DFT results

Calculations on Zr4CuGe [I422] with linear response in PBEsol yield a λep of 0.68.
Calculations on the lead chromium oxide Pb3CrO6 [Cmc21, #36] with DFT (r2SCAN) yield a crystallographic density Dx of 7.37 g cm⁻³, a decomposition energy (negative if stable) of 20 meV per atom and a cohesive energy of the solid of 4.46 eV per atom.